First-principles data

compound; theory; remark; result
tetragonal AlInAs2(100) [zincblende (110)]/tetragonal GeO2(110); r2SCAN+rVV10; -; "W_sep 0.75 J/m^2; minimum atom–atom distance between film and substrate 1.83 angstrom; interfacial dipole shift -1.53 eV"
cubic CdSe(110)/orthorhombic YF3(010); r2SCAN+rVV10; -; "W_sep 0.41 J/m^2; minimum atom–atom distance between film and substrate 2.47 angstrom; interfacial dipole shift 0.16 eV"
P21/m MoTe2(001) on R-3m B6As(01-12); r2SCAN+rVV10; this method failed a lab check: work of separation; W_sep 0.55 J/m^2
CoSi2(111) with a Tl(0001) overlayer; r2SCAN+rVV10; -; "W_sep 1.53 J/m^2; W_adh (upper limit 2 × metal surface energy) 0.94 J/m^2; contact angle 0 °; film–substrate separation 2.42 angstrom"
cubic Ca(110)/cubic Laves phase ScNi2(110); r2SCAN+rVV10; -; "W_sep 2.31 J/m^2; minimum atom–atom distance between film and substrate 2.74 angstrom; contact potential difference -1.31 eV"
Ni2Si(100) with an Ag(001) overlayer; r2SCAN+rVV10; -; "W_sep 2.37 J/m^2; W_adh (upper limit 2 × metal surface energy) 2.37 J/m^2; contact angle 34 °; film–substrate separation 1.80 angstrom"
P-3m1 Ag2F(01-11) on R-3c Zr3O(11-23); r2SCAN+rVV10; -; "W_sep 3.47 J/m^2; minimum atom–atom distance between film and substrate 2.08 angstrom; contact potential difference 0.81 eV"
hexagonal TaSi2(10-10)/pyrite-type RuTe2(110); r2SCAN+rVV10; this method failed a lab check: work of separation; W_sep 2.60 J/m^2
hexagonal Ti2InN(10-10)/tetragonal MgF2(100); r2SCAN+rVV10; this method failed a lab check: work of separation; W_sep 0.75 J/m^2
cubic CoO(100)/orthorhombic Al4CO4(010); r2SCAN+rVV10; -; "W_sep 0.93 J/m^2; minimum atom–atom distance between film and substrate 1.84 angstrom; interfacial dipole shift -0.45 eV"
cubic SrHg(111)/rhombohedral InSe(0001); r2SCAN+rVV10; this method failed a lab check: work of separation; W_sep 0.99 J/m^2
TaN-terminated tungsten carbide-structured TaN(10−11) with a Pb(111) overlayer; r2SCAN+rVV10; -; "W_sep 1.47 J/m^2; W_adh (upper limit 2 × metal surface energy) 0.93 J/m^2; contact angle 0 °; film–substrate separation 2.52 angstrom"
cubic TlBr(110)/trigonal La2O3(0001); r2SCAN+rVV10; -; "W_sep 0.52 J/m^2; minimum atom–atom distance between film and substrate 2.51 angstrom; interfacial dipole shift 0.28 eV"
orthorhombic Co2Si(001)/orthorhombic BaMgF4(010); r2SCAN+rVV10; this method failed a lab check: work of separation; W_sep 0.49 J/m^2
Imma NiFe2O4(100) [spinel (110)] on P-4m2 AlInAs2(112) [zincblende (110)]; r2SCAN+rVV10; -; "W_sep 1.61 J/m^2; minimum atom–atom distance between film and substrate 1.78 angstrom; interfacial dipole shift 0.21 eV"
hexagonal Hf(0001)/L12 NbRh3(111); r2SCAN+rVV10; -; "W_sep 5.19 J/m^2; minimum atom–atom distance between film and substrate 2.55 angstrom; contact potential difference -0.40 eV"
LaScO3(100) with a CuPd(110) overlayer; r2SCAN+rVV10; this method failed a lab check: a work of adhesion's change between two substrates; "W_sep 1.38 J/m^2; W_adh (upper limit 2 × metal surface energy) 1.38 J/m^2; contact angle 107 °"
rhombohedral GaF3(10-14)/trigonal Te(10-10); r2SCAN+rVV10; -; "W_sep 0.31 J/m^2; minimum atom–atom distance between film and substrate 2.82 angstrom; interfacial dipole shift 2.09 eV"
α-Ga(100)/cubic BP(110); r2SCAN+rVV10; this method failed a lab check: work of separation; W_sep 1.46 J/m^2
mullite-type Bi2Al4O9(010)/monoclinic Ga2O3(100); r2SCAN+rVV10; -; "W_sep 0.35 J/m^2; minimum atom–atom distance between film and substrate 2.08 angstrom; interfacial dipole shift -0.95 eV"
cubic HfN(100)/orthorhombic PtO2(110); r2SCAN+rVV10; this method failed a lab check: work of separation; W_sep 4.88 J/m^2
P42/mcm AgTaF6(102) on R-3m KLaTe2(11-20); r2SCAN+rVV10; -; "W_sep 1.05 J/m^2; minimum atom–atom distance between film and substrate 2.41 angstrom; interfacial dipole shift 1.10 eV"
cubic FeCo(110)/cubic Li2Te(111); r2SCAN+rVV10; this method failed a lab check: work of separation; W_sep 0.94 J/m^2
cubic RbHgF3(110)/chalcopyrite AgInTe2(110); r2SCAN+rVV10; -; "W_sep 1.02 J/m^2; minimum atom–atom distance between film and substrate 2.06 angstrom; interfacial dipole shift 0.13 eV"